## rhombohedral NiYScSiO6 (R3)
DFT (LDA) results
max. atomic spin moment m_s: 1.539 μB

## monoclinic As2OSe2 (C2/m)
DFT (LDA) results
average volume per atom: 19.6 Å^3/atom